With optB88-vdW, we obtain for a (110)-oriented surface of tetragonal MgPt2Al (P4/mmm) (6.1 Å film) (remark: doubtful: it includes the strain energy of another functional's geometry) a surface formation energy of 1.58 J/m².